Calculated properties

With LDA, we obtain for Ru4ZrSi3 [#123] a volume of 13.2 Å³ per atom.
With PET-MAD-S 1.6 (machine-learned potential), we obtain for MoZn3O6 [#146] (ε_biax = -2% in the (0001) plane) a volume of 10.5 Å³ per atom.
Calculations on Lu2SrO4 [#63] with PET-OMAD-S+D3(BJ) (machine-learned potential) yield a volume of 13.6 Å³ per atom.
Calculations on Al3CuPt2 [#164] with LDA yield a volume of 13.6 Å³ per atom.
Calculations on BaPtCd [Cmcm] with PBEsol yield a volume of 27.4 Å³ per atom.
Calculations on SnHgAg2STe3 [#8] (at 2 gigapascals) with PET-OMat-S (machine-learned potential) yield a volume of 30.7 Å³ per atom.
Calculations on ordered Zr3Mo0.5W1.5 [#38] with HISS (remark: doubtful: this method may have relaxed the cell to another structure than the given one) yield a volume of 20.3 Å³ per atom.
Calculations on PtAgCaGe2 [#119] with PET-OMAD-S (machine-learned potential) yield a volume of 19.0 Å³ per atom.
Calculations on InSiTe3 [#162] with LDA yield a volume of 29.8 Å³ per atom.
Calculations on HfZr3Ge2N2 [P3m1] with MACE-MPA-0 (machine-learned potential) yield a volume of 15.8 Å³ per atom.
With PET-MAD-S 1.6 (machine-learned potential), we obtain for ordered InAs0.25Sb0.75 [#38] a volume of 33.3 Å³ per atom.
With PBEsol, we obtain for Ag3Na3Sb2 [#166] a volume of 25.0 Å³ per atom.